DFT results

LuAgPb (P-62m); r²SCAN; average interband dielectric loss factor ε″ over the 800–2500 nm band: 23
CaCu3P2 (C2/m); r²SCAN; average interband dielectric loss factor ε″ over the 800–2500 nm band: 14
Zr6AgZn5 (Immm); r²SCAN; average interband dielectric loss factor ε″ over the 800–2500 nm band: 32
ZrCoP (P63/mmc); r²SCAN; average interband dielectric loss factor ε″ over the 800–2500 nm band: 27
NiRhIr2 (I-4m2); r²SCAN; average interband dielectric loss factor ε″ over the 800–2500 nm band: 85
Ba2Rh5Si4 (Fmmm); r²SCAN; average interband dielectric loss factor ε″ over the 800–2500 nm band: 24
Sc4CBi2N (P-3m1); r²SCAN; average interband dielectric loss factor ε″ over the 800–2500 nm band: 31
Sc2Zr2SbAs (I4mm); r²SCAN; average interband dielectric loss factor ε″ over the 800–2500 nm band: 32
FeAl2B2 (P4/mbm); r²SCAN; average interband dielectric loss factor ε″ over the 800–2500 nm band: 16
Pd4AgAu5 (P4/mmm); r²SCAN; average interband dielectric loss factor ε″ over the 800–2500 nm band: 31
ZrNi2Al5 (I4/mmm); r²SCAN; average interband dielectric loss factor ε″ over the 800–2500 nm band: 28
SrY2Pt9 (R-3m); r²SCAN; average interband dielectric loss factor ε″ over the 800–2500 nm band: 44
Y5Ni2Ge (I4/mcm); r²SCAN; average interband dielectric loss factor ε″ over the 800–2500 nm band: 37
Sc2ZrAlN (P4/mmm); r²SCAN; average interband dielectric loss factor ε″ over the 800–2500 nm band: 7.4
Sc2MnCo2 (Immm); r²SCAN; average interband dielectric loss factor ε″ over the 800–2500 nm band: 32
RhTe (P21/c); r²SCAN; average interband dielectric loss factor ε″ over the 800–2500 nm band: 29
Ba2Sn3Ge (Pmm2); r²SCAN; average interband dielectric loss factor ε″ over the 800–2500 nm band: 25
Hf2MnRh (P4/mmm); r²SCAN; average interband dielectric loss factor ε″ over the 800–2500 nm band: 24
LaIr2Al9 (I41/amd); r²SCAN; average interband dielectric loss factor ε″ over the 800–2500 nm band: 43
Ba2Sr3Al5Sn (P-6m2); r²SCAN; average interband dielectric loss factor ε″ over the 800–2500 nm band: 27
MgIr2Zn (C2/m); r²SCAN; average interband dielectric loss factor ε″ over the 800–2500 nm band: 26
LaPTe (P21/m); r²SCAN+rVV10; average interband dielectric loss factor ε″ over the 800–2500 nm band: 9.6
Sc3Au4Ge2Si2 (Immm); r²SCAN; average interband dielectric loss factor ε″ over the 800–2500 nm band: 23
Nb4C2BiAs (P-6m2); r²SCAN; average interband dielectric loss factor ε″ over the 800–2500 nm band: 43